Computed values

According to DFT (PBEsol), UOs2Si2 (I4/mmm, No. 139) has a f → unoccupied band transition energy within Hubbard-I of 3.3 eV.